DFT results

rev-vdW-DF2 predicts that the C(O)CCHCH<sub>2</sub>CHCCH<sub>2</sub>CH<sub>2</sub> ring adsorbed on Pt(111) (remark: this method missed its lab check) has a formation energy (against H2O(g), CH4(g) and H2(g)) of 7.61 eV.
DFT-r2SCAN predicts that solute Au atoms in Ni<sub>2</sub>Al<sub>3</sub> (space group P-3m1) (rich limits from the elemental reference phases or the onset of spontaneous vacancy formation, neglecting secondary compound phases) (remark: this method missed its lab check; this route is in doubt) has an equilibrium activation energy of diffusion by Ni vacancies, from its most stable site (Ni-rich) of 5.49 eV, an equilibrium activation energy of diffusion by Al vacancies, from its most stable site (Ni-rich) of 2.98 eV, an equilibrium activation energy of diffusion by Ni vacancies, from its most stable site (Al-rich) of 3.29 eV and an equilibrium activation energy of diffusion by Al vacancies, from its most stable site (Al-rich) of 6.11 eV.
harmonic transition-state theory on r²SCAN+rVV10//rev-vdW-DF2 predicts that the conversion of surface-bound Zn(C<sub>2</sub>H<sub>5</sub>) and WOF<sub>4</sub> into surface-bound Zn(C<sub>2</sub>H<sub>5</sub>)F and WOF<sub>3</sub> on W(110) (remark: the same calculation in rev-vdW-DF2 missed its lab check on barriers; a lower path, on which other bonds change too, may exist; only an estimate, as no saddle converged) has a log10 of the forward rate constant in s⁻¹ (200 °C, per site at unit coverages) of 0.9, a log10 of the forward rate constant in s⁻¹ (300 °C, per site at unit coverages) of 3.0 and a log10 of the forward rate constant in s⁻¹ (400 °C, per site at unit coverages) of 4.5.
rev-vdW-DF2//r²SCAN+rVV10 gives the reaction N-WF3(NH2)2* + NH3 → N-WF2(NH2)3* + HF (co-reactant's ligand exchange; following N-H* + WF6 → N-WF5* + HF and then N-WF5* + NH3 → N-WF4(NH2)* + HF and then N-WF4(NH2)* + NH3 → N-WF3(NH2)2* + HF; the grafted W is bonded to one N of the surface; one surface proton has also moved) on β-Si3N4(0001) with 6.0 NH2 and 6.0 NH per nm² (1.50 nm² cell) (remark: r2SCAN+rVV10 missed its lab check on barriers; a higher saddle may lie on the way) a transition-state energy (relative to the separated reactants) of 0.37 eV and a reverse barrier (from an intermediate) of 0.63 eV.
HSE06 on r²SCAN geometries gives a Ga atom (bonded to 4 O; 2.71 Å from the defect) at an O vacancy holding one H (charge +1; as H on metal; the missing O was bonded to 2 Ga and 1 Zn; nearest metals Ga at 1.8 Å, Zn at 2.1 Å, Ga at 2.7 Å, Ga at 3.6 Å and Ga at 3.6 Å) in a-GaZnO (Ga:Zn = 2:1) (remark: such values missed their lab check; a learned potential made the glass) a quadrupole coupling C_Q of ⁷¹Ga of -14.0 MHz.
DFT-HSE06 gives SiO<sub>2</sub>/GaN(1-100) interface with a nearby oxygen vacancy (site in the amorphous SiO<sub>2</sub> film, 0.7 Å off interface 1, bonds to 1 gallium and 1 silicon) (remark: one site in one model) a net spin moment (charge state +2) of 0.00 μB and a shortest distance across the vacancy, Si-Ga (charge state +2) of 2.73 Å.
DFT-PBEsol gives the band of the Al-N stretch of NH2 bonded to Al and Hf (mixed with the antisymmetric Al-N stretch of NH bonded to three Al; one mode per cell) at the reacting site after the step N-H* + HfCl4 → N-HfCl3* + HCl on (10-10) surface of AlN with one NH<sub>2</sub> group bonded to each outermost aluminum and one hydrogen atom to each outermost nitrogen (A<sub>cell</sub> = 0.9 nm²) (remark: the product may have lower forms) a mean length of the stretching bonds of 1.915 Å.
DFT-HSE06 predicts that a defect pair of a Mg dopant on a Si site and a Hf dopant on a Si site in low quartz (SiO<sub>2</sub>) (charge -1, spin 1/2, about C1 symmetry, nucleus: Si with 4 O at 1.61 to 1.62 Å, 3.14 Å from the atom with the most spin) (remark: HSE06, which gave the structure, may spread the hole too far) has a net spin on the atom (in its Voronoi cell) of 0.000 electrons.
r²SCAN molecular dynamics gives the recoil ejection of HfCl4 from the surface of reconstruction of clean monoclinic HfO<sub>2</sub>(001) in which 2 Cl were then put in place of O at 5.7 per nm² (collective outward surface-normal recoil of 6.713 eV on HfCl<sub>4</sub> with its co-shared ligands, 2 Hf-O and 3 Cl-Hf substrate bonds, Hf 2.26 Å below the highest atom, 1.06 nm² cell, 0 K, one trajectory) (remark: may be off, as the trajectory didn't conserve energy well) a magnetic moment within the HfCl4's atomic spheres (at 29.04 fs) of 0.00 μB, a magnetic moment within the HfCl4's atomic spheres (at 62.04 fs) of 0.00 μB, a magnetic moment within the HfCl4's atomic spheres (at 110.04 fs) of 0.00 μB, a magnetic moment within the HfCl4's atomic spheres (at 188.04 fs) of 0.00 μB, a magnetic moment within the HfCl4's atomic spheres (at 566.03 fs) of 0.00 μB and a magnetic moment within the HfCl4's atomic spheres (at 707.02 fs) of 0.00 μB.
harmonic transition-state theory on optB88-vdW//rev-vdW-DF2 gives the reaction CH3C(O)2CHC(C)O* → CH3C(O)2CHCO* + C* on Ir(100) (remark: the same calculation in rev-vdW-DF2 missed its lab check on barriers) a log10 of the forward rate constant in s⁻¹ (200 °C) of 3.1, a log10 of the forward rate constant in s⁻¹ (300 °C) of 5.0, a log10 of the forward rate constant in s⁻¹ (400 °C) of 6.3 and a log10 of the backward rate constant in s⁻¹ (300 °C, per site at unit coverages) of -0.3.
harmonic transition-state theory on r²SCAN+rVV10//rev-vdW-DF2 gives the surface step AlH<sub>2</sub>* + CuI* → AlH<sub>2</sub>I* + Cu* on the Al/Cu-terminated (101) surface of θ-CuAl<sub>2</sub> (remark: the same calculation in rev-vdW-DF2 missed its lab check on barriers) a log10 of the forward rate constant in s⁻¹ (200 °C, per site at unit coverages) of 7.7, a log10 of the forward rate constant in s⁻¹ (300 °C, per site at unit coverages) of 8.4, a log10 of the forward rate constant in s⁻¹ (400 °C, per site at unit coverages) of 9.0 and a log10 of the backward rate constant in s⁻¹ (300 °C, per site at unit coverages) of 10.4.
DFT (LDA) gives an anatase TiO<sub>2</sub> supercell of 16 formula units with 1 Al and 1 V substituting for Ti (lowest-energy arrangement found, σ = 0, space group Pm, anatase reference axes with a ≤ b, monodomain at 0 K, constant strain) (remark: the same calculation in r2SCAN+rVV10 missed its lab check; the cell is polar, so this may be a frozen ferroelectric's response) a mean static permittivity of 43.1, a static permittivity along a of 52.6, a static permittivity along b of 46.6 and a static permittivity along c of 30.1.